First-principles data

When the reaction O-H* + SnMe(NMe2)3 → O-SnMe(NMe2)2* + HNMe2 (first ligand exchange) on hydroxylated rutile SnO$_2$(110) with 4.7 terminal OH and 4.7 bridging OH per nm² (periodic surface cell, 1.29 nm²) is calculated with r2SCAN+rVV10 (remark: sensitive to the slab's thickness), the d_Sn-O (new bond, final state) is 2.03 Å.